formula  symmetry  case  functional  result
cadmium telluride  F-43m  interstitial Cu at the core of the 30° Shockley partial dislocation with Cd core atoms, Burgers vector 1/6⟨112⟩, line along ⟨110⟩, glide plane (111), core structure: glide set, unreconstructed, one defect per 18.5 Å of line  r²SCAN  d_NN(Cu) at the dislocation core, q = +1 2.61 angstrom; Löwdin atomic charge of Cu at the dislocation core (defect charge state +1) 0.50 e; separation between the most favourable binding site and the centre of the dislocation core in charge state +1 13.1 angstrom; excess Voronoi volume of its most stable site in the clean dislocation core, for charge state +1 -0.2 %
boron phosphide  F-43m  interstitial Cu at the core of the 30° Shockley partial dislocation with B core atoms, Burgers vector 1/6⟨112⟩, line along ⟨110⟩, glide plane (111), core structure: glide set, with its core atoms paired along the line, one defect per 12.8 Å of line  r²SCAN  shortest interatomic distance from Cu in the bulk crystal (charge state +1) 2.05 angstrom; Löwdin atomic charge on Cu in the bulk (q = +1) 1.04 e